compound & case & method & remark & initial-state O 1s binding energy relative to the average for oxygen in the defect-free film [eV] & defect-induced initial-state shift in the O 1s binding energy of the same atom [eV] \\
\hline
amorphous InGaZnO4 of low density (5.53 g/cm³) & O atom (bonded to 4 In; 3.25 Å from the defect) at an O vacancy (charge 0; the missing O was bonded to 2 In and 2 Zn; nearest metals In at 1.6 Å, In at 1.9 Å, Zn at 2.4 Å, Zn at 3.1 Å and Ga at 3.6 Å) & DFT (r2SCAN) & not checked against measurements; a learned potential made the glass; with the core hole its sign may differ & -0.52 & -0.09 \\